| Formula | System | Method | Remark | Result |
|---|---|---|---|---|
| amorphous In-Ga-Zn oxide (In:Ga:Zn = 2:2:1) | O atom (bonded to 1 In, 1 Ga and 1 Zn; 3.13 Å from the defect) at interstitial H (charge -1; as H on metal; nearest metals Ga at 1.6 Å, In at 2.5 Å, Zn at 3.3 Å, Zn at 3.3 Å and In at 3.3 Å) | LAK on r2SCAN geometries | such values missed their lab check; a learned potential made the glass; usually not the lowest form at this charge | oxygen-17 quadrupolar coupling C_Q 4.41 MHz |
| In-Ga-O in the amorphous phase (In:Ga at. ratio 3:1) | O atom (bonded to 3 Ga; 3.70 Å from the defect) at interstitial H (charge -1; as a hydroxyl; nearest metals In at 2.6 Å, Ga at 2.6 Å, In at 2.8 Å, In at 2.8 Å and In at 3.1 Å) | r2SCAN | such values missed their lab check; a learned potential made the glass; it may ionize in a larger cell; metals trap two of the electrons, and in HSE06 such forms are almost never as stable as charge +1; includes a lasting rearrangement of the glass | oxygen-17 quadrupolar coupling C_Q 4.85 MHz; quadrupolar asymmetry parameter η$_{Q}$ 0.41 |